Simulation summary

Crystal, Space group, Theory, Result
Na₂AsTe₂, P2₁2₁2₁, r2SCAN+rVV10, shear modulus 11 GPa; Young's modulus 27 GPa
Ba₂TaNb₄O₉, P4/mmm, DFT (r2SCAN), ratio of the second-greatest to the greatest of the three principal plasma energies 1; share of sunlight that a flat surface absorbs 62 %; transmittance of daylight through a film 10 nm thick 51 %; plasmonic quality −ε1/ε2 at 633 nm 0.00; reflectance at 633 nm 31 %; contrast of the reflectance between polarisations at 633 nm 9 points